Calculated properties

In₃Ir (Pnma, #62) by PET-MAD-S 1.6 (machine-learned potential) -> energy of formation -0.3 eV/atom
BiNbTiZr₅ (Amm2, #38) by r2SCAN -> energy of formation -0.1 eV/atom
Au12In3Sb (Fmm2) by PET-OMat-S (machine-learned potential) -> energy of formation -0.1 eV/atom
In₃GaSbP₂As (Cm, #8) by vdW-DF (remark: doubtful: it includes the strain energy of another functional's geometry) -> energy of formation -0.2 eV/atom